First-principles data

1. Si diffusion via the O–Si⁴⁺–O path around site 32 in a-SiO₂ model E (∠Si–O–Si = 120° and 133°, strain ε = +1.5%): r2SCAN (VASP, relaxed, mesh: 1, repeats: 2x2x1) energy after the jump minus energy before 0.610 eV
2. Si⁰→Si³⁺→O jump of fluorine in Si(111)/SiO₂ interface model A with net charge -1 (entry 45: Si-Si distance 2.36 Å, Si-O-Si angle 141°): HSE06 (VASP, on relaxed structures, arrangements: 3, mesh: 3) energy after the jump minus energy before -1.52 eV
3. single H atom moving along the O–Si⁴⁺–O linkage around site 12 (θ(Si–O–Si) = 138°, 133°) at the model B Si(001)–SiO₂ interface: HSE06 (VASP, on relaxed structures, arrangements: 3) energy after the jump minus energy before -0.270 eV
4. sulfur jump along the Si⁴⁺-O-Al linkage in model B of amorphous SiO₂ strained by -2.1% (charge -1, aluminum in place of Si⁴⁺, across site 2, Si-O-Si bond angle of 117°): HSE06 (VASP, on a learned potential's structure) energy after the jump minus energy before -0.150 eV